Simulation summary

Cs2PbZn2Te4 [C2/m] | HSE06 | calculated band gap: 1.40 eV
GaInZn₂O₅ [Cm] | r²SCAN | nearest neighbours (Ga–O): 1.79 Å | nearest neighbours (Zn–O): 1.90 Å | nearest neighbours (In–O): 2.13 Å
Al₃GaIr₂Ca₂ [Cm] | r²SCAN | plasma frequency: 4.49 eV | rms Fermi velocity: 5.95 ×10⁵ m/s | resistivity times mean free path: 15.5 ×10⁻¹⁶ Ω m² | lowest plasma frequency: 2.26 eV | highest plasma frequency: 5.29 eV | resistivity times mean free path along best axis: 11.4 ×10⁻¹⁶ Ω m²
Be₁₃Pu [Fm-3c] | r²SCAN | net moment: 0.00 μB/atom